First-principles data

Task: estimate the DFT-LDA result for HfTa3Si4 (space group Pmmm).
Answer: DOS within ~0.2 eV of E_F 0.404 states/eV per atom

Task: estimate the DFT-LDA result for Cd2SeTe (space group Pmmn).
Answer: DOS within ~0.2 eV of E_F 0.371 states/eV per atom

Task: estimate the WC result for MnTe (space group P63/mmc) (+1% biaxial strain in the (0001) plane) (remark: doubtful).
Answer: DOS within ~0.2 eV of E_F 0.384 states/eV per atom

Task: estimate the DFT (PBEsol) result for zinc-blende TaC.
Answer: DOS within ~0.2 eV of E_F 0.357 states/eV per atom and average v_F 7.009 10⁵ m/s

Task: estimate the WC result for MoFeSn (space group P6_3/mmc).
Answer: DOS within ~0.2 eV of E_F 0.865 states/eV per atom and largest local spin magnetic moment μ_spin 1.932 Bohr magnetons

Task: estimate the PBEsol+D3+SOC result for Ge3C (space group P3m1) (at 4 GPa).
Answer: DOS within ~0.2 eV of E_F 0.173 states/eV per atom

Task: estimate the rSCAN result for fluorite-type LuH2 (space group Fm-3m).
Answer: DOS within ~0.2 eV of E_F 0.182 states/eV per atom and average v_F 7.676 10⁵ m/s

Q: What does DFT (PBE) give for MoReS2Se2 (space group P-6m2)?
A: The DOS within ~0.2 eV of E_F is 0.381 states/eV per atom.

Task: estimate the TPSS result for Pt3Fe (space group Cmmm) (+4.5% biaxial strain in the (001) plane).
Answer: DOS within ~0.2 eV of E_F 1.021 states/eV per atom, spin polarisation in the vicinity of the Fermi level -36.66 % and largest local spin magnetic moment μ_spin 3.198 Bohr magnetons
Measurements on unstrained Pt3Fe (Pm-3m) find an ordered moment of 3.3 μB (for Fe).

Task: estimate the MS2 result for CoPtCu2 (space group Pmmm).
Answer: DOS within ~0.2 eV of E_F 0.400 states/eV per atom, average v_F 5.390 10⁵ m/s, spin polarisation in the vicinity of the Fermi level -32.42 % and largest local spin magnetic moment μ_spin 1.984 Bohr magnetons

Task: estimate the MS2 result for an ultrathin sheet of WReS2Se2.
Answer: DOS within ~0.2 eV of E_F 0.470 states/eV per atom

Q: What does DFT-LDA give for HfMoN2 (space group P-3m1) (remark: doubtful)?
A: The DOS within ~0.2 eV of E_F is 0.252 states/eV per atom.